bixbyite diindium trioxide, zinc–zirconium defect pair (Zn_{In}–Zr_{In}), +1 charge state, spin-1/2, at In sites with 6 and 6 O neighbors at average distances of 2.19 and 2.19 Å respectively, near-C1 symmetry | r²SCAN on HSE06 geometries | summed spin population Σρ(In) -0.02 electrons | summed spin population Σρ(O) 1.02 electrons | summed spin population Σρ(Zn) 0.01 electrons | summed spin population Σρ(Zr) 0.00 electrons
tetragonal rutile tin(IV) oxide, indium–niobium defect pair (In_{Sn}–Nb_{Sn}), Q = +1, S = 1/2, point group ~Cs | PBEsol on HSE06 geometries | summed spin population Σρ(In) 0.00 electrons | summed spin population Σρ(Nb) 0.00 electrons | summed spin population Σρ(O) 1.03 electrons | summed spin population Σρ(Sn) -0.03 electrons